First-principles data

Task: estimate the r2SCAN meta-GGA result for Ag2Al2Te3Se (C2).
Answer: r2SCAN band gap without spin-orbit coupling 1.66 eV

Q: What does r2SCAN meta-GGA give for Pd₅YLaGe₂ (P4/mmm)?
A: The principal component of the electric field gradient at the germanium site is 5.87 ×10²¹ V/m², the Ge quadrupolar asymmetry parameter η_Q is 0.00, the Ge quadrupolar coupling constant C_Q (absolute value) is 27.8 MHz and the Ge NQR frequency ν_NQR (highest line) is 4.64 MHz.

Q: What does r2SCAN+U give for InPuCl5 (P1)?
A: The electron occupation of the 5s subshell per indium atom is 1.4, the occupied In 5s band center relative to the valence band maximum is -3.03 eV, the electron occupation of the 5p subshell per indium atom is 1.0, the electron occupation of the 6d subshell per plutonium atom is 1.7, the electron occupation of the 5f subshell per plutonium atom is 5.2 and the occupied Pu 5f band center relative to the valence band maximum is -0.77 eV.

Q: What does r2SCAN meta-GGA give for NiTa₂B₃ (Fmmm)?
A: The total DOS at the Fermi energy calculated with SOC is 0.15 per eV per atom and the E_coh (SOC) is 7.03 eV atom⁻¹.

Task: estimate the r2SCAN+rVV10 result for C₁₂H₈O₄ (P1̄).
Answer: energy offset between the first and second valence bands 0.68 eV

Task: estimate the r2SCAN meta-GGA result for Ir₂Rh₂CoCa₂B₄ (Fmmm).
Answer: B quadrupolar coupling constant C_Q (absolute value) 0.762 MHz and B NQR frequency ν_NQR (highest line) 0.415 MHz

Q: What does r2SCAN+rVV10 give for CaAlC (R-3m)?
A: The electron occupation of the 3p subshell per aluminum atom is 1.7, the electron occupation of the 2p subshell per carbon atom is 3.9 and the occupied C 2p band centre relative to E_F is -3.84 eV.

Task: estimate the r2SCAN+U result for RuCoLaSrO₆ (Pc).
Answer: electron occupation of the 5d subshell per lanthanum atom 1.2, occupied La 5d band center relative to the valence band maximum -3.40 eV, electron occupation of the 4f subshell per lanthanum atom 0.2, occupied La 4f band center relative to the valence band maximum -2.39 eV, electron occupation of the 3d subshell per cobalt atom 7.1 and occupied Co 3d band center relative to the valence band maximum -2.85 eV

Task: estimate the r2SCAN meta-GGA result for Co₅Zr₄Hf (P4/mmm).
Answer: Im ε_inter at ħω = 0.5 eV 19, Im ε_inter at ħω = 0.75 eV 20, Im ε_inter at ħω = 1 eV 17, Im ε_inter at ħω = 1.25 eV 14, Im ε_inter at ħω = 1.5 eV 13 and Im ε_inter at ħω = 2 eV 15

Task: estimate the r2SCAN meta-GGA result for MgRuNbO6 (P42nm).
Answer: average volume per atom 11.1 A^3/atom

Q: What does r2SCAN meta-GGA give for CaGe3S4 (Cmcm)?
A: The calculated energy gap is 0.79 eV.

Task: estimate the r2SCAN meta-GGA result for Fe₂NiSr₃O₉ (P3̄m1).
Answer: Curie temperature 682 K, T_ord (mean field) 819 K, Weiss temperature 819 K and spin-wave bandwidth 174 meV

Task: estimate the r2SCAN meta-GGA result for GaBa₂SbO₆ (Fm3̄m).
Answer: effective mass of electrons 0.19 m₀

Q: What does r2SCAN meta-GGA give for GaAu₂Ca₈ (Cm)?
A: The average Bader charge of Ca is 1.16 e, the average Bader charge of Au is -3.17 e and the average Bader charge of Ga is -2.90 e.

Task: estimate the r2SCAN meta-GGA result for La2CuGa (P4/mmm).
Answer: plasma frequency 4.12 eV, v_F,rms 4.67 ×10⁵ m/s, ρ·λ 15.8 ×10⁻¹⁶ Ω m², ω_p,min 3.94 eV, maximum plasma energy ħω_p 4.21 eV and resistivity scaling figure of merit ρλ for the best axis 14.6 ×10⁻¹⁶ Ω m²

Q: What does r2SCAN meta-GGA give for Au₃Pd₄Fe (P4/mmm)?
A: The Fe spin moment magnitude (with SOC) is 3.44 Bohr magnetons and the net spin moment with SOC is 4.03 μB per formula unit.

Task: estimate the r2SCAN meta-GGA result for tristrontium aluminate (I4/mmm).
Answer: average Bader charge of Sr 1.58 e, average Bader charge of Al 2.55 e and average Bader charge of O -1.64 e

Q: What does r2SCAN+rVV10 give for PaCuCsTe₃ (Cmcm)?
A: The ΔE_hull is 0.0 meV per atom, the E_coh per atom is 4.22 eV atom⁻¹, the volumetric mass density is 6.38 g/cm3 and the spin-orbit-corrected formation energy per atom is -0.998 eV atom⁻¹.

Task: estimate the r2SCAN meta-GGA result for CmVS3 (Pnma).
Answer: NN V–S separation 2.29 angstrom and shortest Cm–S bond length 2.89 angstrom

Task: estimate the r2SCAN+rVV10 result for Y8Sn3Te4S (R-3m).
Answer: 4d-projected local density of states at the Fermi level per eV per yttrium atom 0.42, 5s-projected local density of states at the Fermi level per eV per tin atom 0.002, 5p-projected local density of states at the Fermi level per eV per tin atom 0.11, 5s-projected local density of states at the Fermi level per eV per tellurium atom 0.002, 5p-projected local density of states at the Fermi level per eV per tellurium atom 0.059 and 3p-projected local density of states at the Fermi level per eV per sulfur atom 0.037

Task: estimate the r2SCAN meta-GGA result for Sn₂PaLi₃Se₆ (C2/m).
Answer: electron occupation of the 4p subshell per selenium atom 4.6 and occupied Se 4p band center relative to the valence band maximum -2.65 eV

Q: What does r2SCAN meta-GGA give for Bi₃PdZr₅ (P6₃/mcm)?
A: The average Bader charge of Zr is 1.14 e, the average Bader charge of Pd is -1.42 e and the average Bader charge of Bi is -1.43 e.

Task: estimate the r2SCAN meta-GGA result for Ca2PdAs (P21/m).
Answer: Im ε_inter at ħω = 0.5 eV 15, Im ε_inter at ħω = 0.75 eV 3.9, Im ε_inter at ħω = 1 eV 3.6, Im ε_inter at ħω = 1.25 eV 9.3, Im ε_inter at ħω = 1.5 eV 10 and Im ε_inter at ħω = 2 eV 12

Task: estimate the r2SCAN meta-GGA result for Ti₂In₂O₇ (C2/m).
Answer: r2SCAN band gap without spin-orbit coupling 3.80 eV